DFT results

Mn5SiB2 [I4/mcm] was studied in r²SCAN, where its average volume per atom equals 10.1 Å³ per atom. HfPbLi$_{2}$F$_{8}$ [I$\bar{4}$] was studied in PBE0, where its formation energy per atom equals -3.30 eV atom⁻¹.